First-principles data

| Formula | System | Method | Remark | Adsorption energy for molecular (undissociated) adsorption, negative if favourable [eV] |
|---|---|---|---|---|
| bare TiN(100) | Mo(CO)6 adsorbed on a full inhibitor layer of CF3COOH (bound by CF3COOH → C2O2F3* + ½ H2; 5.6 per nm²), less one molecule per cell,, 1.78 nm² cell | optB88-vdW//r2SCAN+rVV10 | not checked against measurements | -0.88 |